Relaxed structures from a DFT study of Al(C2H5)Cl2 adsorbed on Al/Cu-terminated η2-CuAl(001) (axes b < c < a)

They can include metastable forms and reference structures, such as a clean host or a free molecule. Learned potentials proposed many of the starting structures, and made any amorphous part.

A slab (Al61C2Cl2Cu55H5), relaxed in rev-vdW-DF2 with the first 80 atoms held:
125
Lattice="11.861 0 0 -5.7262 10.3872 0 0 0 30" pbc="T T F"
Al 3.222 1.439 6
Cu 5.719 1.651 6.026
Al -0.295 3.516 6
Cu 2.202 3.728 6.026
Al 8.048 5.594 6
Cu -1.315 5.806 6.026
Al 4.531 7.671 6
Cu 7.028 7.883 6.026
Al 1.013 9.749 6
Cu 3.511 9.961 6.026
Al 8.217 1.863 6.053
Al 4.699 3.94 6.053
Al 1.182 6.018 6.053
Al -2.335 8.095 6.053
Al 6.008 10.173 6.053
Cu 1.074 1.818 7.314
Cu 9.417 3.895 7.314
Cu 5.9 5.973 7.314
Cu 2.382 8.05 7.314
Cu -1.135 10.128 7.314
Cu 10.333 1.429 7.399
Cu 6.815 3.507 7.399
Cu 3.298 5.584 7.399
Cu -0.219 7.662 7.399
Cu -3.737 9.739 7.399
Al 5.745 1.694 8.638
Al 2.228 3.772 8.638
Al -1.29 5.849 8.638
Al 7.054 7.926 8.638
Al 3.536 10.004 8.638
Al 2.954 0.985 8.86
Al -0.563 3.063 8.86
Al 7.78 5.14 8.86
Al 4.263 7.217 8.86
Al 0.745 9.295 8.86
Al 0.163 0.276 9.083
Al 8.507 2.353 9.083
Al 4.989 4.431 9.083
Al 1.472 6.508 9.083
Al -2.046 8.586 9.083
Cu 7.436 0.541 10.321
Cu 3.919 2.618 10.321
Cu 0.401 4.696 10.321
Cu -3.116 6.773 10.321
Cu 5.227 8.851 10.321
Cu 4.834 0.152 10.406
Cu 1.317 2.229 10.406
Cu -2.201 4.307 10.406
Cu 6.143 6.384 10.406
Cu 2.625 8.462 10.406
Al 9.552 0.107 11.668
Cu 0.189 0.319 11.694
Al 2.686 0.531 11.72
Al 6.035 2.185 11.668
Cu 8.532 2.397 11.694
Al -0.832 2.608 11.72
Al 2.517 4.262 11.668
Cu 5.015 4.474 11.694
Al 7.512 4.686 11.72
Al -1 6.34 11.668
Cu 1.497 6.551 11.694
Al 3.995 6.763 11.72
Al -4.518 8.417 11.668
Cu -2.02 8.629 11.694
Al 0.477 8.841 11.72
Cu 7.404 0.486 12.982
Cu 3.886 2.564 12.982
Cu 0.369 4.641 12.982
Cu -3.148 6.718 12.982
Cu 5.195 8.796 12.982
Cu 4.802 0.097 13.067
Cu 1.284 2.175 13.067
Cu -2.233 4.252 13.067
Cu 6.111 6.33 13.067
Cu 2.593 8.407 13.067
Al 0.214 0.362 14.305
Al 8.557 2.44 14.305
Al 5.04 4.517 14.305
Al 1.523 6.595 14.305
Al -1.995 8.672 14.305
Al 5.785 1.762 14.538
Al 2.268 3.844 14.534
Al -1.242 5.899 14.544
Al 7.074 7.994 14.544
Al 3.581 10.075 14.535
Al -0.516 3.095 14.739
Al 7.805 5.183 14.749
Al 4.27 7.275 14.74
Al 2.988 1.037 14.759
Al 0.775 9.351 14.759
Cu 10.245 1.303 16.076
Cu 6.739 3.376 16.051
Cu 3.229 5.447 16.074
Cu -2.863 7.204 16.111
Cu -0.306 7.526 16.071
Cu -3.815 9.597 16.076
Cu 7.705 0.994 16.197
Cu 4.186 3.073 16.197
Cu 0.651 5.158 16.2
Cu 5.512 9.293 16.203
Al 0.59 1.018 17.108
Al 8.941 3.12 17.141
Al 5.45 5.182 17.136
Al 1.914 7.241 17.107
Al -1.619 9.308 17.122
Cu -0.481 3.247 17.232
Cu 7.882 5.313 17.247
Cu 4.384 7.379 17.234
Cu 3.049 1.152 17.261
Al 5.522 1.318 17.319
Al 1.991 3.403 17.311
Cu 0.845 9.459 17.261
Al 3.327 9.62 17.313
Al -1.49 5.54 17.473
Al 6.88 7.602 17.477
Al 8.171 5.799 19.548
Cl -1.379 6.198 19.742
Cl 7.395 7.992 19.77
H 7.679 2.771 20.074
H 9.208 3.177 20.88
C 8.112 3.252 20.968
C 7.649 4.711 21.101
H 6.551 4.759 21.204
H 7.814 2.64 21.835
H 8.065 5.17 22.015

A slab (Al61C2Cl2Cu55H5), relaxed in rev-vdW-DF2 with the first 80 atoms held:
125
Lattice="11.861 0 0 -5.7262 10.3872 0 0 0 30" pbc="T T F"
Al 3.222 1.439 6
Cu 5.719 1.651 6.026
Al -0.295 3.516 6
Cu 2.202 3.728 6.026
Al 8.048 5.594 6
Cu -1.315 5.806 6.026
Al 4.531 7.671 6
Cu 7.028 7.883 6.026
Al 1.013 9.749 6
Cu 3.511 9.961 6.026
Al 8.217 1.863 6.053
Al 4.699 3.94 6.053
Al 1.182 6.018 6.053
Al -2.335 8.095 6.053
Al 6.008 10.173 6.053
Cu 1.074 1.818 7.314
Cu 9.417 3.895 7.314
Cu 5.9 5.973 7.314
Cu 2.382 8.05 7.314
Cu -1.135 10.128 7.314
Cu 10.333 1.429 7.399
Cu 6.815 3.507 7.399
Cu 3.298 5.584 7.399
Cu -0.219 7.662 7.399
Cu -3.737 9.739 7.399
Al 5.745 1.694 8.638
Al 2.228 3.772 8.638
Al -1.29 5.849 8.638
Al 7.054 7.926 8.638
Al 3.536 10.004 8.638
Al 2.954 0.985 8.86
Al -0.563 3.063 8.86
Al 7.78 5.14 8.86
Al 4.263 7.217 8.86
Al 0.745 9.295 8.86
Al 0.163 0.276 9.083
Al 8.507 2.353 9.083
Al 4.989 4.431 9.083
Al 1.472 6.508 9.083
Al -2.046 8.586 9.083
Cu 7.436 0.541 10.321
Cu 3.919 2.618 10.321
Cu 0.401 4.696 10.321
Cu -3.116 6.773 10.321
Cu 5.227 8.851 10.321
Cu 4.834 0.152 10.406
Cu 1.317 2.229 10.406
Cu -2.201 4.307 10.406
Cu 6.143 6.384 10.406
Cu 2.625 8.462 10.406
Al 9.552 0.107 11.668
Cu 0.189 0.319 11.694
Al 2.686 0.531 11.72
Al 6.035 2.185 11.668
Cu 8.532 2.397 11.694
Al -0.832 2.608 11.72
Al 2.517 4.262 11.668
Cu 5.015 4.474 11.694
Al 7.512 4.686 11.72
Al -1 6.34 11.668
Cu 1.497 6.551 11.694
Al 3.995 6.763 11.72
Al -4.518 8.417 11.668
Cu -2.02 8.629 11.694
Al 0.477 8.841 11.72
Cu 7.404 0.486 12.982
Cu 3.886 2.564 12.982
Cu 0.369 4.641 12.982
Cu -3.148 6.718 12.982
Cu 5.195 8.796 12.982
Cu 4.802 0.097 13.067
Cu 1.284 2.175 13.067
Cu -2.233 4.252 13.067
Cu 6.111 6.33 13.067
Cu 2.593 8.407 13.067
Al 0.214 0.362 14.305
Al 8.557 2.44 14.305
Al 5.04 4.517 14.305
Al 1.523 6.595 14.305
Al -1.995 8.672 14.305
Al 5.794 1.744 14.543
Al 2.248 3.839 14.543
Al -1.245 5.92 14.534
Al 7.094 7.995 14.537
Al 3.577 10.077 14.534
Al -0.557 3.12 14.739
Al 0.792 9.328 14.739
Al 2.98 1.029 14.757
Al 7.81 5.195 14.758
Al 4.297 7.27 14.758
Cu 10.264 1.292 16.074
Cu 4.17 3.044 16.11
Cu 6.729 3.37 16.071
Cu 3.221 5.442 16.071
Cu -0.307 7.535 16.074
Cu -3.814 9.609 16.051
Cu 7.686 1.003 16.201
Cu 0.686 5.138 16.201
Cu -2.847 7.226 16.197
Cu 5.494 9.305 16.197
Al 0.624 1.027 17.137
Al 8.949 3.085 17.106
Al 5.414 5.15 17.123
Al 1.899 7.249 17.106
Al -1.611 9.352 17.138
Cu -0.441 3.224 17.232
Cu 0.828 9.48 17.232
Cu 3.055 1.155 17.265
Cu 7.88 5.302 17.26
Al -1.499 5.463 17.31
Cu 4.357 7.383 17.26
Al 6.83 7.548 17.317
Al 3.3 9.635 17.31
Al 5.546 1.389 17.477
Al 2.056 3.45 17.477
Al 3.35 1.654 19.566
Cl 5.665 2.062 19.739
Cl 2.588 3.878 19.739
H 1.717 0.601 21.18
C 2.812 0.739 21.221
H -2.483 10.108 21.187
C 3.218 1.453 22.518
H 4.31 1.575 22.588
H 2.772 2.457 22.583
H 2.895 0.895 23.411

A slab (Al61C2Cl2Cu55H5), relaxed in rev-vdW-DF2 with the first 80 atoms held:
125
Lattice="11.861 0 0 -5.7262 10.3872 0 0 0 30" pbc="T T F"
Al 3.222 1.439 6
Cu 5.719 1.651 6.026
Al -0.295 3.516 6
Cu 2.202 3.728 6.026
Al 8.048 5.594 6
Cu -1.315 5.806 6.026
Al 4.531 7.671 6
Cu 7.028 7.883 6.026
Al 1.013 9.749 6
Cu 3.511 9.961 6.026
Al 8.217 1.863 6.053
Al 4.699 3.94 6.053
Al 1.182 6.018 6.053
Al -2.335 8.095 6.053
Al 6.008 10.173 6.053
Cu 1.074 1.818 7.314
Cu 9.417 3.895 7.314
Cu 5.9 5.973 7.314
Cu 2.382 8.05 7.314
Cu -1.135 10.128 7.314
Cu 10.333 1.429 7.399
Cu 6.815 3.507 7.399
Cu 3.298 5.584 7.399
Cu -0.219 7.662 7.399
Cu -3.737 9.739 7.399
Al 5.745 1.694 8.638
Al 2.228 3.772 8.638
Al -1.29 5.849 8.638
Al 7.054 7.926 8.638
Al 3.536 10.004 8.638
Al 2.954 0.985 8.86
Al -0.563 3.063 8.86
Al 7.78 5.14 8.86
Al 4.263 7.217 8.86
Al 0.745 9.295 8.86
Al 0.163 0.276 9.083
Al 8.507 2.353 9.083
Al 4.989 4.431 9.083
Al 1.472 6.508 9.083
Al -2.046 8.586 9.083
Cu 7.436 0.541 10.321
Cu 3.919 2.618 10.321
Cu 0.401 4.696 10.321
Cu -3.116 6.773 10.321
Cu 5.227 8.851 10.321
Cu 4.834 0.152 10.406
Cu 1.317 2.229 10.406
Cu -2.201 4.307 10.406
Cu 6.143 6.384 10.406
Cu 2.625 8.462 10.406
Al 9.552 0.107 11.668
Cu 0.189 0.319 11.694
Al 2.686 0.531 11.72
Al 6.035 2.185 11.668
Cu 8.532 2.397 11.694
Al -0.832 2.608 11.72
Al 2.517 4.262 11.668
Cu 5.015 4.474 11.694
Al 7.512 4.686 11.72
Al -1 6.34 11.668
Cu 1.497 6.551 11.694
Al 3.995 6.763 11.72
Al -4.518 8.417 11.668
Cu -2.02 8.629 11.694
Al 0.477 8.841 11.72
Cu 7.404 0.486 12.982
Cu 3.886 2.564 12.982
Cu 0.369 4.641 12.982
Cu -3.148 6.718 12.982
Cu 5.195 8.796 12.982
Cu 4.802 0.097 13.067
Cu 1.284 2.175 13.067
Cu -2.233 4.252 13.067
Cu 6.111 6.33 13.067
Cu 2.593 8.407 13.067
Al 0.214 0.362 14.305
Al 8.557 2.44 14.305
Al 5.04 4.517 14.305
Al 1.523 6.595 14.305
Al -1.995 8.672 14.305
Al 5.789 1.765 14.537
Al 2.293 3.846 14.502
Al -1.274 5.911 14.546
Al 7.099 7.991 14.531
Al 3.578 10.074 14.533
Al 7.779 5.183 14.717
Al 2.984 1.041 14.755
Al -0.516 3.096 14.756
Al 4.29 7.271 14.761
Al 0.777 9.348 14.763
Cu 10.226 1.311 16.059
Cu 6.768 3.347 16.091
Cu 0.637 5.133 16.114
Cu 3.214 5.439 16.081
Cu -0.3 7.513 16.081
Cu -3.825 9.607 16.069
Cu 7.704 0.983 16.188
Cu 4.18 3.059 16.187
Cu -2.834 7.212 16.19
Cu 5.488 9.29 16.182
Al 0.561 1.001 17.134
Al 5.439 5.143 17.102
Al 1.897 7.219 17.131
Al -1.621 9.314 17.114
Cu -0.472 3.224 17.248
Cu 7.907 5.277 17.185
Cu 3.031 1.151 17.258
Al 5.516 1.311 17.315
Al 1.976 3.395 17.288
Cu 4.364 7.367 17.264
Al 6.846 7.523 17.299
Cu 0.841 9.45 17.266
Al 3.316 9.622 17.317
Al 8.907 3.002 17.411
Al -1.495 5.487 17.458
Al -0.865 3.448 19.577
Cl 8.817 2.627 19.783
Cl -1.174 5.78 19.789
H 2.186 3.131 20.246
C 0.194 2.897 21.141
C 1.619 3.466 21.134
H 1.62 4.567 21.124
H 0.218 1.794 21.172
H 2.199 3.146 22.014
H -0.346 3.218 22.049
